First-principles data

When Pb substituting for Zn in Cu2ZnSnS4 in I-4 (1 in 4) is calculated with DFT (PBEsol), the substitutional energy is 1.78 eV.
When the point defect Mn_{Co} in B2 cobalt monosilicide (1 out of 16) is calculated with DFT (PBEsol), the substitutional energy is -0.22 eV.
When the point defect Lu_{Ca} in orthorhombic CaZnHf2N4 in Cmcm, orthorhombic (1 out of 4) is calculated with PET-MAD-S 1.6 (machine-learned potential), the substitutional energy is -0.35 eV.
When the point defect Pd_{Pt} (site 2 of 2) in alpha-NbPt3 (1 out of 24) is calculated with TM (remark: doubtful: it includes the strain energy of another functional's geometry), the substitutional energy is 0.24 eV.
We ran r2SCAN meta-GGA on the point defect N_{C} (site 2 of 2) in monoclinic Lu4B3C4 in P2/m, monoclinic (1 out of 16) and found that its substitutional energy is -2.36 eV.
We ran DFT (PBEsol) on Pt substituting for Ir (next to 6 Gd and 3 In) in GdIrIn in P31m (1 in 9) and found that its substitutional energy is -0.99 eV.
When the point defect Ag_{Al} in hexagonal aluminum diboride in P6/mmm, hexagonal (1 out of 24) is calculated with HSE06 hybrid DFT (remark: doubtful), the substitutional energy is 2.05 eV.
We ran PET-OMAD-S (machine-learned potential) on In substituting for Zn (site 2 of 2) in Rh3Zn in R-3m (1 in 9) and found that its substitutional energy is 0.10 eV.